Computed values

## a-InGaZnO4 at a low density of 4.75 g/cm³, Zn atom (neighbours O at 1.90, 1.94, 1.95 and 2.25 Å; nearest metal Ga at 3.06 Å; 2.4 Å from the defect) at interstitial H (charge +1; as a hydroxyl; nearest metals Zn at 2.4 Å, Zn at 2.4 Å, Ga at 2.7 Å, In at 2.9 Å and Zn at 3.4 Å)
LAK ΔSCF on r2SCAN geometries results
remark: not checked against measurements; a learned potential made the glass; without the cell's charged background, about 0.2 eV higher per unit of positive charge
Zn 2p chemical shift in binding energy, referenced to the average of all Zn sites in the defect-free film: 0.21 eV